1. KIO₃ (I23, cubic): HSE06 calculated minimum direct band gap 4.07 eV; vs expt.: KIO3 (P1): optical gap = 4.02 eV (single crystal, 298 K, optical absorption edge)